First-principles data

## Ta$_{5}$Ru$_{6}$Rh (100) surface (Immm, #71)
r²SCAN results
surface energy σ: 2.75 J m-2

## HfTi$_{2}$C (Cmmm, #65)
r²SCAN results
remark: with most of the surface rearranged
elongation ratio of the Wulff shape: 1.07
flatness of the equilibrium crystal shape: 1.07
percentage of total facet area from the dominant form in the equilibrium morphology: 19 %
Wulff-averaged surface energy: 2.153 J m-2
formation energy at a particle size of 5 nm: -0.232 eV atom⁻¹
Wadell sphericity of the Wulff polyhedron: 0.94

## LiInSe2 (Pna21)
HSE results
calculated minimum vertical gap between the valence and conduction bands: 2.63 eV
calculated E$_{g}$ (with SOC): 2.50 eV
mass density: 4.39 g/cm³
formation energy with respect to competing phases: -83 meV/atom
experimental value: band gap = 2.86 eV (orthorhombic, direct), band gap = 2.86 eV, density = 4.47 g/cm³ (orthorhombic)

## Zr$_{4}$CoN$_{2}$ (130) surface (Cmcm, #63)
RPBE results
E$_{ads}$(H) from RPBE: -1.03 eV

## CsNaSn (P-3m1)
rev-vdW-DF2 results
formation energy from the elements: -0.21 eV atom⁻¹

## MgZr$_{4}$N$_{5}$ (101) surface (C2/m, #12)
r²SCAN results
E$_{vac}$ − E$_{F}$: 2.09 eV

## Be$_{15}$Ge$_{17}$P$_{32}$ (P$\bar{4}$, #81), no spin
HSE results
volume per atom: 17.5 Å³ per atom

## Ti$_{2}$VNi$_{12}$Al (P$\bar{6}$m2, #187)
r²SCAN results
volume per atom: 11.1 Å³ per atom

## RbSbS$_{2}$ (P$\bar{1}$, #2)
r2SCAN+rVV10 results
formation energy from the elements: -0.87 eV atom⁻¹

## Tl$_{2}$ZnGeTe$_{4}$ (110) surface (I$\bar{4}$2m, #121)
r2SCAN+rVV10 results
remark: may be polar
surface energy σ: 0.56 J m-2

## V$_{36}$C$_{23}$P (Pmm2, #25), no spin
r²SCAN results
formation energy from the elements: -0.60 eV atom⁻¹

## MgHgS$_{2}$ (I$\bar{4}$2d, #122)
r2SCAN+rVV10 results
mass density: 5.03 g/cm³
formation energy with respect to competing phases: 54 meV/atom
energy of cohesion: 3.08 eV atom⁻¹

## Nd$_{2}$Ni$_{2}$Rh (Cmce, #64)
r²SCAN results
mass density: 8.86 g/cm³
formation energy with respect to competing phases: 17 meV/atom
total DOS at the Fermi energy: 0.58 per eV per atom

## Ag$_{2}$CdSiTe$_{2}$Se$_{2}$ (C2, #5)
r2SCAN+rVV10 results
volume per atom: 27.9 Å³ per atom

## AgMg$_{2}$GaS$_{4}$ (Pmn2$_{1}$, #31)
DD-r2SCANH with spin-orbit coupling results
DD-r²SCANH direct–fundamental gap difference E$_{g}$,dir − E$_{g}$: 0.00 eV

## Hf$_{2}$Al$_{4}$C$_{5}$ (R$\bar{3}$m, #166)
r²SCAN results
elongation ratio of the Wulff shape: 1
flatness of the equilibrium crystal shape: 1.466
percentage of total facet area from the dominant form in the equilibrium morphology: 61 %
Wulff-averaged surface energy: 1.53 J m-2
formation energy at a particle size of 5 nm: -0.363 eV atom⁻¹
Wadell sphericity of the Wulff polyhedron: 0.82